Calculations on BaSr2Sn3O9 (space group P-3m1) with DFT (PBEsol) (remark: doubtful) yield a harmonic average of the effective mass of holes over crystal directions of 0.984 m_e.
Calculations on ZrMoO5 (space group Pm, No. 6) (+2% biaxial strain in the (010) plane) with DFT (PBEsol) yield a harmonic average of the effective mass of holes over crystal directions of 1.901 m_e, an energy difference ΔE with respect to the unstrained lattice of 9.414 meV/atom and a mean in-plane stress (negative in compression) of 5.532 GPa.
With DFT (PBEsol), we obtain for ScInN2 (space group R-3m, No. 166) a harmonic average of the effective mass of holes over crystal directions of 0.402 m_e, a Voigt–Reuss–Hill shear modulus of 110.2 GPa, a polycrystalline Young's modulus (Hill) of 278.3 GPa, an elastic stiffness coefficient c11 of 384.3 GPa and an elastic stiffness coefficient c12 of 113.9 GPa.
With r2SCAN meta-GGA, we obtain for yttrium tantalate (space group I-4m2, No. 119) a harmonic average of the effective mass of holes over crystal directions of 2.827 m_e.
Calculations on HfTiI8 (space group P2, No. 3) with DFT-LDA yield a harmonic average of the effective mass of holes over crystal directions of 0.538 m_e.
Calculations on La5AlO9 (space group R3, No. 146) with DFT (PBEsol) yield a harmonic average of the effective mass of holes over crystal directions of 4.828 m_e.
Calculations on YBiO4 (space group I4_1/amd, No. 141) with r2SCAN meta-GGA (remark: doubtful) yield a harmonic average of the effective mass of holes over crystal directions of 1.865 m_e.
Calculations on BaSr2MgGe2O8 (space group P-3m1, No. 164) (-4.5% biaxial strain in the (0001) plane, other dimensions held) with GLLB-SC (remark: doubtful) yield a harmonic average of the effective mass of holes over crystal directions of 1.740 m_e.
With DFT (PBEsol), we obtain for GdGa2AlO6 (space group Cm, No. 8) (on the lattice of InGa2AlO6) (remark: doubtful) a harmonic average of the effective mass of holes over crystal directions of 2.045 m_e.
Calculations on Tl4Cl7 (space group R-3m, No. 166) (at 4 GPa) with DFT (PBEsol) yield a harmonic average of the effective mass of holes over crystal directions of 1.340 m_e.
With DFT-LDA, we obtain for ZnGeO2 (space group Cmc2_1, No. 36) a harmonic average of the effective mass of holes over crystal directions of 0.675 m_e.
Calculations on SnCdO2 (space group Aem2, No. 39) with DFT-LDA yield a harmonic average of the effective mass of holes over crystal directions of 1.122 m_e.
Calculations on La2S2Te (space group P-3m1, No. 164) (on the lattice of Nd2S2Te) with DFT (PBE) yield a harmonic average of the effective mass of holes over crystal directions of 0.491 m_e.
Calculations on a freestanding sheet of Na2H6SnS6 with DFT (PBEsol) (remark: doubtful) yield a harmonic average of the effective mass of holes over crystal directions of 2.715 m_e.
Calculations on MnNiF4 (space group Cmmm, No. 65) with DFT (PBEsol) (remark: doubtful) yield a harmonic average of the effective mass of holes over crystal directions of 2.836 m_e.
With r2SCAN meta-GGA, we obtain for HfZrTi2O8 (space group Pm) (remark: doubtful) a harmonic average of the effective mass of holes over crystal directions of 1.862 m_e.
With WC, we obtain for zinc-blende gallium(III) nitride (at 3 GPa) a harmonic average of the effective mass of holes over crystal directions of 0.364 m_e. As measured, GaN (phase not stated) at ambient pressure has a hole mass of 0.6 m_e (4 K).
Calculations on In3Al4P3As4 (space group R3m, No. 160) with DFT (PBEsol) yield a harmonic average of the effective mass of holes over crystal directions of 0.231 m_e.
Calculations on Tl2LiSbI6 (space group Fm-3m, No. 225) with DFT (PBEsol) yield a harmonic average of the effective mass of holes over crystal directions of 1.211 m_e.
Calculations on Al4PAs3 (space group Amm2, No. 38) with r2SCAN meta-GGA yield a harmonic average of the effective mass of holes over crystal directions of 0.287 m_e.
With DFT (PBE), we obtain for Na6LiAuS4 (space group C2/m, No. 12) (remark: doubtful) a harmonic average of the effective mass of holes over crystal directions of 1.855 m_e.
Calculations on cubic strontium nickel tungstate (space group Fm-3m, No. 225) (at 2 GPa) with r2SCAN meta-GGA (remark: doubtful) yield a harmonic average of the effective mass of holes over crystal directions of 0.671 m_e.
Calculations on LuPb2TaO6 (space group R3, No. 146) with DFT-LDA yield a harmonic average of the effective mass of holes over crystal directions of 1.117 m_e.
With DFT (PBEsol), we obtain for InGaBN3 (space group Cm, No. 8) a harmonic average of the effective mass of holes over crystal directions of 0.381 m_e.